Simulation summary

Q: What does RPBE give for the Σ11 (113)[1-10] symmetric tilt grain boundary in L12 Al3Sc (remark: not checked against measurements)?
A: The work of separation per unit area is 2.17 J/m².

Q: What does CCSD(T)//ωB97X-D3(BJ) give for the gas-phase ion-pair formation e⁻ + SiMe(OEt)2 → Si(OEt)2⁺ + CH3⁻ + e⁻ (remark: not checked against measurements)?
A: The thermodynamic energy threshold E_thr at 0 K is 10.01 eV.

Q: What does r2SCAN-D4//ωB97X-D3(BJ) give for gaseous IrO3 (name: iridium trioxide) (remark: not checked against measurements; the double hybrid and the other functionals disagree)?
A: The first vertical ionization energy is 10.63 eV, the IE_ad is 10.51 eV and the first VDE of the corresponding monoanion is 3.25 eV.

Task: estimate the LAK on r2SCAN geometries result for an O atom (bonded to 2 In, 1 Ga and 1 Zn at 1.88 to 2.31 Å) in non-crystalline In–Ga–Zn oxide with [In]:[Ga]:[Zn] = 4:2:3 (defect-free, quenched sample 3) (remark: such values missed their lab check; a learned potential made the glass).
Answer: C_Q(¹⁷O) 2.46 MHz

Task: estimate the PBE0-D3(BJ) result for the gas-phase reaction WOBr3 → WOBr2 + Br (remark: not checked against measurements; a ground state's spin is unsure).
Answer: enthalpy of reaction at 298 K 304.1 kJ/mol and ΔS_rxn (298 K, 1 bar) 129 J/(mol K)

Q: What does scalar-relativistic PBE0 give for an isolated pair of neutral Ga and Bi atoms (lowest electronic state found, relative to the separate atoms) (remark: not checked against measurements; lacks spin-orbit coupling, which matters here)?
A: The interaction potential at an internuclear distance of 1.1 Å is 134.1 eV, the interaction potential at an internuclear distance of 1.2 Å is 84.75 eV, the interaction potential at an internuclear distance of 1.3 Å is 54.16 eV, the interaction potential at an internuclear distance of 1.4 Å is 34.78 eV, the interaction potential at an internuclear distance of 1.5 Å is 22.27 eV and the interaction potential at an internuclear distance of 1.6 Å is 14.09 eV.

Q: What does DD-PBE0 on r2SCAN geometries give for aluminum interstitial in amorphous WO₃ (charge +3, mean over cells) (remark: not checked against measurements; a learned potential made the glass; a lower path may be missing)?
A: The effective migration barrier over 10 Å, measured from the lowest site is 2.98 eV.

Task: estimate the transition-state theory on r2SCAN+rVV10 result for the reaction [C7H17NO2Si]H* + Hf(NMe2)4 → [C7H17NO2Si]Hf(NMe2)3* + HNMe2 (Hf(NMe2)4 = tetrakis(dimethylamido)hafnium) at a full inhibitor layer of (3-aminopropyl)triethoxysilane (bound by APTES + H* → SiC7H18NO2* + C2H6O; 1.4 per nm²) on amorphous SiO₂ surface with an OH density of 4.1 nm⁻² (1.45 nm² cell, gas at 10 Pa) (remark: not checked against measurements; a higher saddle may lie on the way; one patch of a glass that a learned potential made; the slab has a lower form; with estimated vibrations).
Answer: log10 of the net rate per site in s⁻¹ at 150 °C, ignoring competing reactions 0.7, log10 of the net rate per site in s⁻¹ at 250 °C, ignoring competing reactions 0.1 and log10 of the net rate per site in s⁻¹ at 350 °C, ignoring competing reactions -0.4

Task: estimate the HSE06 on r2SCAN geometries result for an O atom (bonded to 3 Ga; 3.16 Å from the defect) (the lower in coupling of 2 such) at interstitial H (charge +1; as a hydroxyl; nearest metals Ga at 2.5 Å, Ga at 2.5 Å, Zn at 2.6 Å, Zn at 2.9 Å and Ga at 3.1 Å) in amorphous ternary oxide containing gallium and zinc in a mole ratio of 5 to 1 (remark: such values missed their lab check; a learned potential made the glass).
Answer: C_Q(¹⁷O) 3.61 MHz

Q: What does r2SCAN+rVV10 give for monoclinic (P21/c) Hf0.5Zr0.5O2 with Sc on 6.25% of the cation sites, compensating vacancies on 1.56% of the O sites and uncompensated vacancies on 3.12% of the O sites (stress-free, one quasi-random Hf15Zr15Sc2O61 cell)?
A: The average Bader charge of Sc is 2.08 e, the average Bader charge of Hf is 2.61 e, the average Bader charge of Zr is 2.62 e and the average Bader charge of O is -1.35 e.

Q: What does r²SCAN give for a Ga atom (bonded to 4 O; 3.39 Å from the defect) at interstitial H (charge -1; as H on metal; nearest metals Zn at 1.8 Å, In at 2.0 Å, Zn at 2.1 Å, Ga at 3.1 Å and Ga at 3.4 Å) in melt-quenched amorphous InGaZnO₄ (quench rate 3 K/ps) (remark: such values missed their lab check; a learned potential made the glass; usually not the lowest form at this charge; includes a lasting rearrangement of the glass)?
A: The quadrupole interaction constant C_Q of the ⁷¹Ga nucleus is -16.0 MHz and the quadrupolar asymmetry is 0.89.

Q: What does ωB97M-V//ωB97X-D3(BJ) give for the polar dissociation of an isolated Si(O)HBr molecule by electron impact to isomerized Si(O)H⁺ and Br⁻ (remark: not checked against measurements)?
A: The thermodynamic energy threshold E_thr at 0 K is 6.47 eV.